{"formula": "imiterite (Ag₂HgS₂)", "sg": "P2₁/c, monoclinic", "case": "(010) face, 11.8 Å thick film", "xc": "DFT-PBEsol", "surface energy [J/m2]": 0.48}
{"formula": "Hf2Zn", "sg": "I4/mmm", "case": "Ta substituting for Hf, 1 in 18", "xc": "N12", "substitutional energy [eV]": 0.69}
{"formula": "Ti₄TaNb₃Ru₈", "sg": "R3̄m, rhombohedral", "xc": "r2SCAN+rVV10", "D(E) averaged from about 0.4 eV below to about 0.4 eV above E_F [states/eV per atom]": 1.076}
{"formula": "Hf₂B₃(100) slab", "sg": "Cmcm, orthorhombic", "case": "3.4 Å thick film", "xc": "PET-MAD-S 1.6 (machine-learned potential)", "surface energy [J/m2]": 3.62}